{"compound": "K10Na9Cl19", "space_group": "C2/m", "method": "r2SCAN+rVV10", "E_form [eV per atom]": -2.2}